compound & symmetry & theory & mean atomic volume [Å³/atom] \\
\hline
cubic Laves phase LuAl2 & Fd-3m & PET-OMat-S (machine-learned potential) & 19.4 \\